Calculations on a Ga atom (bonded to 5 O; to 4 O without the defect; 3.51 Å from the defect) at interstitial H (charge -1; as a hydroxyl; nearest metals Zn at 2.3 Å, Zn at 2.6 Å, Zn at 2.6 Å, In at 2.7 Å and Zn at 2.9 Å) in a-InGaZnO4 cooled at a rate of 3 × 10¹² K/s with HSE06 on r2SCAN geometries (remark: such values missed their lab check; a learned potential made the glass; metals trap two of the electrons, and in HSE06 such forms are almost never as stable as charge +1; includes a lasting rearrangement of the glass) yield a gallium-71 quadrupolar coupling C_Q of -9.0 MHz.

Calculations on a Ga atom (bonded to 5 O; 3.57 Å from the defect) at interstitial H (charge -1; as H on metal; nearest metals Ga at 1.6 Å, Ga at 1.9 Å, Ga at 2.8 Å, Ga at 2.9 Å and Ga at 2.9 Å) in a-Ga2O3 with DFT-r2SCAN (remark: such values missed their lab check; a learned potential made the glass; usually not the lowest form at this charge; the sign means little, as η is near 1) yield a gallium-71 quadrupolar coupling C_Q of 16.7 MHz and an asymmetry parameter of the nuclear quadrupole interaction of 0.98.